Calculated properties

hybrid DFT (HSE06) predicts that ZrNiSi (P-62m) has a computed band gap of 0.00 eV.